Q: What does mBEEF give for the Hg_Ga defect (site 2 of 6) in a sheet of Ga6Te5Se (on 1 of 18 sublattice sites) (remark: doubtful)?
A: The electron affinity is 5.18 eV.

Task: estimate the PBEsol result for the WNiO4(010) surface (space group P21/c) (4.7 Å thick).
Answer: electron affinity 6.27 eV

Q: What does PBEsol give for the YbBr2(110) surface (space group Pbcn) (10.1 Å thick)?
A: The electron affinity is 2.85 eV.

Task: estimate the PBEsol result for the M-type TaGdO4(010) surface (5.5 Å thick).
Answer: electron affinity 4.41 eV

Task: estimate the r²SCAN+D3(BJ) result for a freestanding sheet of AgNCO (space group P21/m) (thickness of 2 layers).
Answer: electron affinity 4.28 eV

Task: estimate the HSE12+SOC result for the TlLi2AsS4(100) surface (space group I-42m) (13.2 Å thick).
Answer: electron affinity 3.83 eV

Q: What does r²SCAN+SOC give for the InIrO4(001) surface (space group P21/c) (13.1 Å thick)?
A: The electron affinity is 5.84 eV.

Q: What does HSE06 give for a sheet of SnTiO3?
A: The electron affinity is 2.72 eV.